Relaxed structures from a DFT study of the aqueous equilibrium [ScCl2(H2O)5]⁺ ⇌ [ScCl2(OH)(H2O)3] + H2O + H⁺

They can include metastable forms and fragments. Learned potentials proposed many of the starting structures.

A dissolved species (2 Cl, 7 H, 4 O and 1 Sc atoms, singlet), relaxed in B3LYP-D4 in a continuum of water:
14
pbc="F F F"
Sc 0.518 -0.48 0.482
Cl 1.446 0.359 2.602
Cl 2.456 -1.757 -0.313
O -1.331 0.764 0.65
O 1.292 1.488 -0.339
O -0.17 -0.59 -1.661
O -0.552 -1.958 1.131
H -2.197 0.325 0.637
H -1.43 1.582 0.138
H 0.904 1.854 -1.15
H 1.43 2.24 0.259
H 0.168 -1.316 -2.209
H -1.129 -0.563 -1.813
H -1.404 -1.946 1.587

A dissolved species (2 Cl, 9 H, 5 O and 1 Sc atoms, singlet), relaxed in B3LYP-D4 in a continuum of water:
17
pbc="F F F"
Sc 0.542 -0.355 -0.148
Cl 1.649 -1.515 1.718
Cl 2.762 0.646 -1.199
O -1.195 -1.847 -0.117
O 0.993 1.71 0.831
O -1.127 0.176 1.499
O 0.814 -1.592 -1.672
O -0.753 0.979 -1.356
H -2.054 -1.518 0.192
H -1.238 1.706 -0.933
H -1.315 1.122 1.609
H 1.619 -1.384 -2.168
H 1.886 1.952 0.522
H -1.344 -2.279 -0.972
H -1.365 0.577 -1.994
H 1.014 1.761 1.8
H -0.889 -0.138 2.387

A dissolved species (2 Cl, 5 H, 3 O and 1 Sc atoms, singlet), relaxed in B3LYP-D4 in a continuum of water:
11
pbc="F F F"
Sc 0.103 0.032 0.065
Cl 0.226 2.363 0.676
Cl 1.92 -1.441 0.708
O 1.202 0.358 -1.818
O -1.489 -0.384 -0.896
O -0.858 -0.533 1.967
H -1.871 -1.173 -1.304
H -1.759 -0.216 2.142
H 2.139 0.616 -1.829
H -0.384 -0.489 2.814
H 0.771 0.867 -2.524

A dissolved species (2 Cl, 7 H, 4 O and 1 Sc atoms, singlet), relaxed in B3LYP-D4 in a continuum of water:
14
pbc="F F F"
Sc 0.845 -0.104 0.122
Cl 2.386 1.434 1.24
Cl 1.33 -2.15 1.402
O -0.215 1.541 -0.952
O 1.868 -0.442 -1.489
O -0.947 -1.246 -0.614
O -0.692 0.556 1.681
H -0.282 1.499 -1.919
H -1.07 1.869 -0.63
H 1.636 -0.998 -2.245
H -1.267 -2.005 -0.1
H -1.737 -0.748 -0.882
H -1.472 -0.006 1.815
H -0.385 0.799 2.57

A dissolved species with 12 outer waters (2 Cl, 31 H, 16 O and 1 Sc atoms, singlet), relaxed in B3LYP-D4 in a continuum of water:
50
pbc="F F F"
Sc 1.069 -1.022 -0.25
Cl 1.86 -0.627 2.112
Cl 2.93 -2.472 -0.913
O -0.575 0.476 0.15
O 2.158 0.739 -0.921
O 0.272 -1.029 -2.314
O -0.228 -2.485 0.213
H -1.366 0.014 0.523
H -0.334 1.189 0.805
H 2.373 0.772 -1.895
H 1.95 1.675 -0.645
H -0.331 -1.804 -2.453
H -0.248 -0.221 -2.537
H 0.034 -3.196 0.84
O -1.536 1.825 4.008
H -1.442 0.844 3.926
H -2.455 2.011 3.762
O 1.993 3.242 -4.432
H 2.738 3.852 -4.322
H 1.324 3.528 -3.764
O 0.267 2.238 2
H 0.963 1.62 2.289
H -0.407 2.213 2.727
O -2.334 -1.289 1.197
H -1.631 -1.889 0.796
H -3.198 -1.613 0.902
O 0.107 3.766 -2.509
H -0.522 4.497 -2.601
H -0.434 2.935 -2.511
O -1.035 -0.868 3.568
H -1.621 -1.032 2.79
H -0.146 -0.769 3.168
O -1.21 -3.294 -2.129
H -2.171 -3.171 -2.139
H -0.929 -3.119 -1.186
O 1.603 3.273 -0.234
H 1.022 3.132 0.541
H 1.013 3.553 -0.971
O 2.647 0.734 -3.552
H 2.413 1.628 -3.911
H 1.935 0.145 -3.849
O 0.487 -4.441 2.078
H 0.063 -4.156 2.925
H 0.099 -5.307 1.882
O -1.116 1.346 -2.375
H -1.062 1.152 -1.407
H -2.057 1.299 -2.602
O -0.624 -3.476 4.41
H -1.478 -3.877 4.633
H -0.833 -2.54 4.175
